{"compound": "monoclinic silver aluminium telluride", "space_group": "P2_1/c", "measured": "AgAlTe2 (chalcopyrite, I-42d): band gap = 2.27 eV (direct)", "method": "HSE06", "calculated band-gap energy [eV]": 1.97}
{"compound": "CdHgAsBr", "space_group": "Pmma", "system": "sheet, 2 layers", "method": "rVV10", "calculated band-gap energy [eV]": 0.87}
{"compound": "tetragonal stannic oxide", "space_group": "P4_2/nmc", "measured": "SnO2 (P42/mnm): band gap = 3.5 eV (approximate)", "method": "MS2", "calculated band-gap energy [eV]": 1.48}
{"compound": "Nb2CoSi2", "space_group": "C2/m", "system": "(010) surface, 3.7 Å film", "method": "HSE12s", "calculated band-gap energy [eV]": 0.00}
{"compound": "tetragonal La2AsSe", "space_group": "P4/mmm", "method": "r²SCAN+SOC", "calculated band-gap energy [eV]": 0.00}
{"compound": "monoclinic Hf2ZnSi", "space_group": "P2_1/m", "method": "HSE06", "calculated band-gap energy [eV]": 0.00}
{"compound": "orthorhombic silver(I) selenide", "space_group": "Pnma", "measured": "Ag2Se (P212121): band gap = 0.07 eV (approximate)", "method": "HISS", "calculated band-gap energy [eV]": 0.31}
{"compound": "monoclinic ZrTi4Ir (010)", "space_group": "C2/m", "system": "thickness t = 6.7 Å", "method": "HSE12", "calculated band-gap energy [eV]": 0.00}
{"compound": "scheelite-type cesium pertechnetate", "method": "HSE06", "calculated band-gap energy [eV]": 5.31}
{"compound": "NbMn2 Laves phase (10-10)", "system": "thickness t = 12.4 Å", "method": "HSE06", "calculated band-gap energy [eV]": 0.00}
{"compound": "orthorhombic MgZnTe2", "space_group": "Pmn2_1", "method": "HSE06", "calculated band-gap energy [eV]": 2.60}
{"compound": "orthorhombic CrRh", "space_group": "Cmmm", "method": "HSE06", "calculated band-gap energy [eV]": 0.00}
{"compound": "trigonal InAl2", "space_group": "P-3m1", "method": "LDA", "calculated band-gap energy [eV]": 0.00}
{"compound": "tetragonal Pd5Cu2Sb (100)", "space_group": "I4/mmm", "system": "thickness t = 4.0 Å", "method": "r²SCAN+SOC", "calculated band-gap energy [eV]": 0.00}
{"compound": "rhombohedral indium(III) oxide (11-20)", "space_group": "R-3", "system": "thickness t = 5.5 Å", "measured": "bulk In2O3 (Ia-3): band gap = 2.8 eV (indirect)", "method": "LDA", "calculated band-gap energy [eV]": 1.18}
{"compound": "monoclinic calcium nitride (100)", "space_group": "C2/m", "system": "thickness t = 12.1 Å", "measured": "bulk Ca3N2 (α, anti-bixbyite, Ia-3): band gap = 1.55 eV", "method": "EV93", "calculated band-gap energy [eV]": 0.40}
{"compound": "tetragonal Mg3Zn2In (110)", "space_group": "P4/mmm", "system": "thickness t = 4.6 Å", "method": "HISS", "calculated band-gap energy [eV]": 0.00}
{"compound": "monoclinic TiRe2S3Se3", "space_group": "Cm", "method": "HSE06+D3(BJ)", "calculated band-gap energy [eV]": 0.62}
{"compound": "alpha-gallium(II) bromide (001)", "system": "thickness t = 15.0 Å", "method": "HSEsol", "calculated band-gap energy [eV]": 4.07}
{"compound": "BaPtGa2", "space_group": "R-3m", "method": "PBEsol", "calculated band-gap energy [eV]": 0.00}
{"compound": "trigonal Pt2AgSe3", "space_group": "P-3m1", "method": "r2SCAN", "calculated band-gap energy [eV]": 0.29}
{"compound": "monoclinic ScBiSe3 (100)", "space_group": "P2_1/m", "system": "thickness t = 13.0 Å", "method": "WC", "calculated band-gap energy [eV]": 0.83}
{"compound": "monoclinic Na2LaSbTe3S", "space_group": "Pm", "method": "r2SCAN", "calculated band-gap energy [eV]": 1.38}
{"compound": "tetragonal Ta5Mn4Fe (101)", "space_group": "P4/mmm", "system": "thickness t = 8.9 Å", "method": "HSE06", "calculated band-gap energy [eV]": 0.00}
{"compound": "monoclinic Mg2Zn3Al2 (010)", "space_group": "C2/m", "system": "thickness t = 10.2 Å", "method": "HSE12", "calculated band-gap energy [eV]": 0.00}
{"compound": "monoclinic ZrMoTiSe3Te3", "space_group": "Cm", "method": "r²SCAN+rVV10", "calculated band-gap energy [eV]": 0.00}
{"compound": "β-PbO2", "space_group": "P42/mnm", "system": "(100) surface, 10.0 Å film", "measured": "bulk PbO2 (β, P42/mnm): optical gap = 1.7 eV", "method": "N12", "calculated band-gap energy [eV]": 0.43}
{"compound": "trigonal TiWN2 (11-20)", "space_group": "P3m1", "system": "thickness t = 7.6 Å", "method": "optB88-vdW", "calculated band-gap energy [eV]": 0.00}
{"compound": "CaIr2GaSi", "system": "(100) film, about 8 Å thick (on the ordered crystal's own axes), with La for the outermost Ca", "method": "HSE06", "calculated band-gap energy [eV]": 0.00}
{"compound": "monoclinic NiV2Se6", "space_group": "C2/m", "system": "sheet, thickness 1 layer", "method": "r²SCAN+D3(BJ)", "calculated band-gap energy [eV]": 0.00}
{"compound": "tetragonal Sc4ZrRu5 (110)", "space_group": "P4/mmm", "system": "thickness t = 6.8 Å", "method": "r2SCAN", "calculated band-gap energy [eV]": 0.00}
{"compound": "MgZn5B2N6", "space_group": "I4/mmm", "method": "HSE06", "calculated band-gap energy [eV]": 0.00}